crystal & symmetry & system & experiment & method & result \\
\hline
CdMg3S4 & Pmn21 & - & - & r²SCAN+rVV10 & net moment 0.00 μB/atom \\
Mg3Si8O19 & C2/c & - & - & r²SCAN & net moment 0.00 μB/atom \\
Ti9Ga4B12 & P-6m2 & - & - & r²SCAN & bulk modulus 184 GPa \\
Na3LuY2(P2S6)3 & P21 & - & - & r²SCAN+rVV10 & volume 21.3 Å³/atom \\
RaSc2Os & P4/nmm & - & - & r²SCAN & density 5.97 g/cm³; cohesive energy 4.63 eV/atom; states at Fermi level 0.511 per eV per atom \\
Au4Pt12Pd4Nb7 & C2/m & - & - & r²SCAN & shear modulus 86 GPa; Young's modulus 229 GPa \\
Al3Cd2Cu3Te6Se2 & P2 & - & - & r²SCAN & density 5.32 g/cm³; energy above competing phases 34 meV/atom; cohesive energy 3.21 eV/atom \\
Mg3Ni2 & Cmmm & (111) surface, no spin & - & r²SCAN & work function 3.71 eV \\
TcZn3In8Sn4P16 & P-4m2 & (100) surface & - & r²SCAN & surface energy 0.73 J/m2 \\
Co7Ti4Si4 & C2/c & - & - & r²SCAN & bulk modulus 208 GPa \\
BiSmO3 & Ibca & non-spin-polarized & - & r²SCAN & density 8.08 g/cm³ \\
Sc4Se3SCl4 & Pm & - & - & r²SCAN+D4 & net moment 0.00 μB/atom \\
TiSi2N4 & P-3m1 & - & - & HSE & computed least direct gap 2.74 eV \\
Cu19Li8Na2 & P-3m1 & - & - & r²SCAN+rVV10 & bulk modulus 68 GPa \\
Rb2ZnSiO4 & I-4 & - & - & HSE & computed band gap 5.50 eV \\
Mg18Ni8CdInSb8Te12 & Pm & - & - & r²SCAN & volume 22.7 Å³/atom \\
V2TeO7 & P212121 & - & - & r²SCAN & density 3.40 g/cm³; energy above competing phases 23 meV/atom; cohesive energy 5.18 eV/atom \\
AlLiS2 & I-42d & - & - & r²SCAN & volume 19.8 Å³/atom \\
YSnTe3 & R3m & - & - & r²SCAN & energy of formation -0.89 eV/atom \\
CuCl2 & Cmc21 & (010) surface & - & r²SCAN+rVV10 & semilocal ionisation energy 7.27 eV; semilocal electron affinity 6.38 eV \\
Sn7Al5Ti18N9 & P1 & - & - & r²SCAN & volume 14.4 Å³/atom \\
AlAsSe3 & C2/m & - & - & r²SCAN+D4 & shear modulus 10 GPa; Young's modulus 26 GPa \\
Ba3PO2N2F & C2/c & - & - & r²SCAN & volume 17.0 Å³/atom \\
IrAl3S6 & Cc & - & - & r²SCAN+rVV10 & shear modulus 39 GPa; Young's modulus 96 GPa \\
B31 MnP & - & - & density = 5.776 g/cm³ (X-ray) & r²SCAN & density 5.78 g/cm³; energy above competing phases -44 meV/atom; cohesive energy 3.87 eV/atom; states at Fermi level 0.47 per eV per atom \\
LiZr2N3 & P-3m1 & - & - & r²SCANh & energy of formation -1.68 eV/atom \\
Rh6GeAs3 & P-6m2 & - & - & GGA-PBEsol & energy of formation -0.47 eV/atom \\
Al3Li2NaSb2Te2Br2 & P-4m2 & Vac_Te defect & - & the study of a defect (r²SCAN+rVV10, against HSE06's band edges) & defect's formation energy in mid-gap, under the growth that favours it 2.30 eV \\
ZnMg4O5 & Cmc21 & - & - & HSE06 with spin-orbit coupling where it matters, at 300 K & density-of-states mass of the electrons in HSE06 0.36 mₑ \\
BiLiNaSbSe4 & P2/m & - & - & r²SCAN+rVV10 & net moment 0.00 μB/atom \\
Al3Ni4Ge & Im-3m & - & - & r²SCAN & energy of formation -0.52 eV/atom \\
Tb2CdS4 & Fd-3m & - & - & r²SCAN & bulk modulus 68 GPa \\